Computed values

[r²SCAN+rVV10] Ba-doped polar orthorhombic ZrO2 (Pca2₁) with Ba on 3.12% of cation sites and charge-compensating vacancies on 1.56% of O sites, (111) film at +2% biaxial strain, one quasi-random Zr31BaO63 cell, uniform polarization reversal with oxygen crossing the cation planes, through Pbcm: volume per cation site at the transition state = 34.43 Å^3, calculated band-gap energy (at the transition state) = 3.89 eV
[r²SCAN+rVV10] wurtzite Ga0.75Sc0.25N with 12.5% Y on the cation sublattice, stress-free, one quasi-random Ga30Sc12Y6N48 cell: average volume per cation = 25.39 Å^3, ratio of lattice constants c/a = 1.541, ū (cell-averaged internal parameter) = 0.3933
[r²SCAN+rVV10] antipolar Pbca phase of HfO2 with B substituted on 12.5% of the cation sites and 3.12% of the O sites vacant for charge compensation, stress-free, one quasi-random Hf28B4O62 cell: average volume per cation = 32.84 Å^3
[r²SCAN+rVV10] wurtzite Zn0.67Mg0.33O with 4.17% of the anions replaced by S, stress-free, one quasi-random Zn32Mg16O46S2 cell: average volume per cation = 23.93 Å^3, ratio of lattice constants c/a = 1.592, ū (cell-averaged internal parameter) = 0.3831
[r²SCAN+rVV10] antipolar orthorhombic (Pbca) HfO2 with Y on 6.25% of the cation sites, Si on 3.12% of the cation sites and compensating vacancies on 1.56% of the O sites, stress-free, one quasi-random Hf29Y2SiO63 cell: average volume per cation = 33.16 Å^3
[r²SCAN+rVV10] O-deficient, Ba-doped monoclinic Hf0.5Zr0.5O2 (P21/c), 3.12% of cation sites holding Ba and 1.56% of O sites empty for charge neutrality, clamped to the polar phase's (001) plane at +3% biaxial strain, in its own lowest orientation, one quasi-random Zr16Hf15BaO63 cell: average volume per cation = 35.52 Å^3, mean in-plane stress (tensile positive) = 3.2 GPa
[r²SCAN+rVV10] wurtzite Al0.75Sc0.25N with 8.33% Ga on the cation sublattice, (0001) film at +3% biaxial strain, one quasi-random Al32Sc12Ga4N48 cell, uniform polarization reversal through the layered hexagonal structure: volume per cation site at the transition state = 20.87 Å^3, c/a ratio at the transition state = 1.317, calculated band-gap energy (at the transition state) = 2.16 eV
[r²SCAN+rVV10] wurtzite AlN with Ca on 16.7% of the cation sites and Hf on 16.7% of the cation sites, (0001) film at +1% biaxial strain, one quasi-random Al32Ca8Hf8N48 cell: average volume per cation = 24.44 Å^3, ratio of lattice constants c/a = 1.527, ū (cell-averaged internal parameter) = 0.3945, mean in-plane stress (tensile positive) = 2.8 GPa